DFT results

According to HSE, an O vacancy near the interface of amorphous La2O3 on amorphous SiO2 (6.1 Å into the amorphous La2O3 from interface 1, at a site bonded to 4 La) (remark: one site in one model; a nearby site is lower; a lower state of another sort isn't counted; includes a wider rearrangement of the stack; not converged with the cell's size; a lower structure may be missing; this method missed its lab check) has an ε_vert(+2→+1) − E_VBM(a-La2O3) of 4.09 eV, a lattice relaxation energy following the vertical +2 → +1 transition of 0.82 eV, an ε_vert(+1→+2) − E_VBM(a-La2O3) of 2.35 eV, a lattice relaxation energy following the vertical +1 → +2 transition of 0.92 eV and a total mass-weighted displacement, +2/+1 of 5.8 amu^½ Å.